{"formula": "ZnSnCl6", "sg": "R-3", "xc": "HSE", "calculated lowest direct band-gap energy E_dir [eV]": 3.152}